N on Si's site near the interface of pseudomorphic Si0.75Ge0.25 on Si(001), 7.9 Å into the Si0.75Ge0.25 from interface 1, at a site bonded to 1 Ge + 3 Si; TASK (remark: one site in one model; one charge is only metastable; the same calculation in HSE06 missed its lab check); thermodynamic charge transition level ε(+1/0) referenced to the Si$_{0.75}$Ge$_{0.25}$ valence band maximum: -0.17 eV
wurtzite ZnO(10$\bar{1}$0) bearing 11.9 F per nm² after fluorination, surface Zn atom (bonded to O and 2 F, and to O of the adsorbate; 0.3 Å below the adsorbate-free surface's top heavy atom) beside intact adsorbed acetylacetone (enol), adsorbate coverage of 0.75 per nm²; PBEsol ΔSCF on r2SCAN+rVV10 geometries (remark: its lab check passed, but had no case like this; the surface is metastable, as it has a lower form; at best metastable, as a reacted form is lower; a bond of the surface opens); Zn 2p3/2 BE shift from the substrate signal: 0.57 eV
Ga-N bond breaking by HF(aq) in GaN modeled as a GaCl$_{2}$(H$_{2}$O)-NH$_{2}$ cluster, 3 additional explicit waters, etchant concentration 1 mol/L, via initial coordination of the entering group to the metal; PBE0-D3(BJ)/SMD//B3LYP-D4 (remark: this method missed its lab check; the metal has fewer neighbors than in many solids, so may react far more easily than its film; the metal may hold too few waters; ωB97M-V's barriers on metals are below measured ones); activation free energy at 25 °C (largest rise from the reactants or any earlier minimum): 43.3 kJ mol⁻¹; log10 k (Eyring, per bond, k in s⁻¹, 25 °C, 1 M etchant): 5.2
gas-phase protolysis Pt(CH3)2CpF + HF → Pt(CH3)CpF2 + CH4; ωB97X-D3(BJ); molar reaction entropy Δ$_{r}$S at T = 298 K and p = 1 bar: -2.8 J/(mol K); ΔZPE_rxn: 1.9 kJ mol⁻¹
monoclinic HfO$_{2}$ [P2$_{1}$/c], Li substitutional on Hf (Li$_\text{Hf}$), charge -1, C1 symmetry, atom: the defect's Li, with 5 O as neighbours; DFT (r2SCAN); highest local vibrational mode (LVM) frequency with only this atom allowed to move: 413 cm⁻¹; single-atom vibrational frequency along the axis of intermediate stiffness with all other atoms frozen: 326 cm⁻¹; ν̃_E (softest axis, all other atoms fixed): 257 cm⁻¹
protonolysis reaction SiH$_{2}$I$_{2}$(g) + HBr(g) → SiHBrI$_{2}$(g) + H$_{2}$(g); PW6B95-D3(BJ)//ωB97X-D3(BJ) (remark: the same calculation in ωB97M-V missed its lab check on activation energies); enthalpy barrier at 298 K with respect to the free reactants on the singlet potential energy surface: 141.4 kJ mol⁻¹
non-polar orthorhombic (Pbcn) HfO2 with La on 12.5% of the cation sites and compensating vacancies on 3.12% of the O sites, clamped to the polar phase's (001) plane at -2% biaxial strain, in its own lowest orientation, one quasi-random Hf28La4O62 cell; DFT-PBEsol (remark: not checked against measurements); shortest lattice parameter of the pseudocubic cell: 4.989 Å; intermediate pseudo-cubic cell parameter: 5.156 Å; long-axis lattice parameter of the pseudocubic cell: 5.531 Å
interstitial Fe atom near the interface of a Si$_{4}$O$_{5}$N$_{2}$ layer on Si(001), 0.2 Å into the Si from interface 2, bonded to 1 N + 4 Si at charge +2, bonded to 1 N + 5 Si at charge -1; hybrid DFT (HSE06) (remark: one site in one model; one charge is only metastable; includes a wider rearrangement of the stack; not converged with the cell's size; includes rebonding); E − E$_{v}$ of Si for the vertical -1 → 0 transition: 0.89 eV; relaxation energy after the vertical transition from charge -1 to 0: 1.09 eV; offset ΔQ of the potential energy minima in the configuration coordinate diagram, 0/-1: 22.2 amu^½ Å
reaction Ti(N(CH3)2)3(Cp)* → Ti(cyclo[CCHCHCHCH])(N(CH3)2)3* + H* on Si-terminated C54-TiSi2(111) precovered with 8.8 Cl per nm², supercell area of 1.82 nm²; rev-vdW-DF2 (remark: this method missed its lab check on clean surfaces' barriers; the surface itself rearranges; counts from the reactant's rearranged layer; the top may be too high, as its layer is in a higher form than the reactant's; may include a further rebuilding of the surface; the clean surface was searched harder than the layer; it binds differently on the clean surface); change in apparent activation energy relative to the clean surface, both measured from the gas phase: 2.39 eV
(NH$_{2}$ + H)/AlN(10$\bar{1}$0) (1 NH$_{2}$ per top Al site, 1 H per top N site), etch step *Al + *NH + HCl(g) + H2O(g) → *Al-Cl + *NH-H + H2O(g) (HCl splitting its H-Cl bond over Al and NH, with H2O as the proton's relay), cell area 0.93 nm²; rev-vdW-DF2//r2SCAN+rVV10 (remark: not checked against measurements); reaction energy from separated reactants to separated products: 1.58 eV
PtAl2 [Fm-3m], interstitial S, most stable site, S takes a site of Pt and pushes that atom out, S next to 8 Al, host Pt displaced off the lattice sites, S taken from S2 gas; r2SCAN+rVV10 on rescaled r2SCAN geometries (remark: not checked against measurements; the lowest interstitial has a host atom off its site, which may take a high barrier to reach; in the undisturbed crystal it would dissolve less, bind to vacancies much more strongly and perhaps move faster); E$_{sol}$ (no ZPE): -1.01 eV; heat of solution with the ZPE correction calculated in r2SCAN: -1.00 eV
GaN, vacancy-In pair (V$_\text{Ga}$–In$_\text{Ga}$), charge 0, spin 3/2, about Cs symmetry, nucleus: Ga with 4 N at 1.92 to 1.95 Å, 3.88 Å from the atom with the most spin, mean of 2 alike; DD-PBE0 on HSE06 geometries (remark: the isotropic part lacks core polarization); ⁶⁹Ga isotropic hyperfine coupling: -31.9 MHz; axial hyperfine coupling constant b of ⁶⁹Ga (with A∥ = a + 2b): -0.36 MHz
Ti(0001) with 3.4 Br per nm² on its terrace, etch step *TiBr3 + *Br → TiBr4(g) (the Ti is an adatom, and takes Br from the terrace), 1.19 nm² cell; rev-vdW-DF2//r2SCAN+rVV10 (remark: not checked against measurements; its electronic state is in doubt; r2SCAN+rVV10's magnetism here may be an artefact; the initial surface has a lower form); E$_{rxn}$ to the isolated products: 5.78 eV; energy of reaction to the adsorbed products, desorption energy not included: 0.04 eV
ordered Mg$_{0.125}$Zn$_{0.875}$Se [F$\bar{4}$3m], As substitutional on Se (As$_\text{Se}$), ordered alloy, 16e site, 4 Zn neighbours at a mean 2.47 Å; DD-RSH-CAM (remark: a charge may not be stable; this method missed its lab check); (+1/+3) transition level above the valence band: 0.23 eV; (+1/+3) transition level below the conduction band: 2.97 eV; (0/+1) donor level above the valence band: 0.64 eV; (0/+1) donor level below the conduction band: 2.56 eV; (-1/0) acceptor level above the valence band: 1.02 eV; (-1/0) acceptor level below the conduction band: 2.18 eV
rhombohedral LaAlO$_{3}$, vacancy-N pair (V$_\text{O}$–N$_\text{O}$), C1-symmetric defect with net charge +3; DFT (r2SCAN); nitrogen–oxygen bond distance in the defect center: 1.629 Å; total spin magnetic moment: 0 Bohr magnetons
a (101) superlattice of rutile TiO2 and GeO2, 3 and 1 cation planes in turn, stress-free, space group P21/c, the ideal rutile cell's axes, single domain at 0 K and fixed strain; r2SCAN+rVV10 with PBEsol's Born charges and ε∞ (remark: this method missed its lab check; undoped rutile TiO2 comes out much too soft); dielectric constant κ normal to the layers, averaged over the field range ±1 MV/cm: 52.1; electric-field-induced polarisation along the stacking direction at 1 MV/cm: 4.52 μC cm⁻²; energy storage density at 1 MV/cm perpendicular to the layers: 2.26 J/cm³
Mo [Im$\bar{3}$m], ordered alloy with Se substituting for 1 of 16 Mo atoms, charge-neutral Mo$_{15}$Se cell with Pm-3m symmetry, uniaxial tensile loading along [100], all other stress components relaxed to zero; DFT (r2SCAN); E$_{strain}$ at tensile strain ε = 13.3%: 194.0 meV per atom; E$_{strain}$ at tensile strain ε = 15%: 231.7 meV per atom; E$_{strain}$ at tensile strain ε = 17.5%: 281.5 meV per atom
reactant-side complex (gas-phase protolysis, TaClF$_{4}$ + HCl → TaCl$_{2}$F$_{3}$ + HF), spin singlet; ωB97X-D3(BJ); H-F internuclear distance for the bond formed in going from reactants to products: 2.51 Å; Mayer bond order of the H–F bond formed in the reaction: 0.00
bare WC(0001), ending in W, ordered monolayer of the amine C12H27N (R-NH2 → RNH2*, R = dodecyl), Γ = 3.9 molecules nm⁻², 2/cell; r2SCAN+rVV10 on rev-vdW-DF2 geometries (remark: not checked against measurements); reaction energy per molecule relative to the uncoated surface and gas-phase molecules (negative = favorable): -2.14 eV; work function Φ of the uncoated substrate: 5.15 eV
an extra Br atom in amorphous Ru50Ta50, in one cell, at the most stable site, with nearby atoms Ru 2.43, Ru 2.56, Ta 2.57, Ru 2.58, Ta 2.72, Ta 2.73 Å away, without zero-point energy; PBEsol on rescaled r2SCAN geometries (remark: not checked against measurements; a site's energy may be too low, if the glass itself settled; a learned potential made the glass); solution energy E$_{sol}$ at the lowest-energy site (per atom, referenced to Br$_{2}$ gas): 1.12 eV
Al(N(CH3)2)(acac) adsorbed on Al-terminated Ni2Al3(10-11), acac: acetylacetonate; rev-vdW-DF2; total net Bader charge summed over the adsorbate atoms: -1.23 e; ΔΦ$_{ads}$ at an area of 1.93 nm² per adsorbate: -0.52 eV; highest unscaled harmonic adsorbate frequency ω$_{max}$: 3062 cm⁻¹
gaseous CF3CH2CF3, name: 1,1,1,3,3,3-hexafluoropropane; G0W0@ωB97X-D3(BJ)//ωB97X-D3(BJ) (remark: not checked against measurements); binding energy of occupied level 17 counted down from the HOMO, degenerate levels counted once: 38.8 eV; binding energy of occupied level 18 counted down from the HOMO, degenerate levels counted once: 41.4 eV
silicon nitride wet-etch step in which aqueous HF with HCl breaks the Si-N bond of the model cluster Si(OH)$_{2}$F-NHSiH$_{3}$, 3 additional explicit water molecules, 1 M preassociated etchant, associative pathway; PBE0-D3(BJ)/SMD//B3LYP-D4 (remark: this method missed its lab check; the change with temperature is unreliable; ωB97M-V's Si-N barriers are far below those from measured etch rates); log10 k (Eyring, per bond, k in s⁻¹, 80 °C, 1 M preassociated etchant): 6.4
a-InZnO (In:Zn = 2:1), O atom (bonded to 3 In; 2.75 Å from the defect) at interstitial H (charge -1; as H on metal; nearest metals Zn at 1.7 Å, In at 2.1 Å, In at 3.0 Å, Zn at 3.3 Å and In at 3.9 Å); HSE06 on r2SCAN geometries (remark: such values missed their lab check; a learned potential made the glass; usually not the lowest form at this charge); electric quadrupole coupling constant C_Q of the O-17 nucleus: 4.89 MHz